Simulation summary

Rh at the Ga position in GaN (q = -1, S = 3/2, approximately C_3v symmetry) was studied in r2SCAN on HSE06 geometries, where its total gallium spin population equals 0.13 electrons, its total nitrogen spin population equals 0.85 electrons and its total rhodium spin population equals 2.02 electrons.